First-principles data

[r²SCAN+rVV10] Al2Sn2Se5 [C2/m]: field gradient Vzz (Al) = -2.61 ×10²¹ V/m², field gradient's asymmetry (Al) = 0.19, quadrupole coupling size (Al) = 9.24 MHz, highest NQR line (Al) = 2.75 MHz, field gradient Vzz (Sn) = -2.43 ×10²¹ V/m², field gradient's asymmetry (Sn) = 0.42
[r²SCAN+U] Ni2TiO4 [Fd-3m]: field gradient Vzz (Ni) = -0.31 ×10²¹ V/m², field gradient's asymmetry (Ni) = 0.00, quadrupole coupling size (Ni) = 1.21 MHz, highest NQR line (Ni) = 0.603 MHz, field gradient Vzz (Ti) = 0.00 ×10²¹ V/m², field gradient Vzz (O) = 1.89 ×10²¹ V/m²